First-principles data

formula & symmetry & system & method & result \\
\hline
cubic NaYbIrH6 & F-43m, #216 & 193Ir Mössbauer parameters & r²SCAN & isomer shift against Ir metal (Ir) 0.50 mm/s; quadrupole splitting (Ir) 0.00 mm/s \\
monoclinic Y3IrC4 & C2/m, #12 & 193Ir Mössbauer parameters & r²SCAN & isomer shift against Ir metal (Ir) 1.80 mm/s \\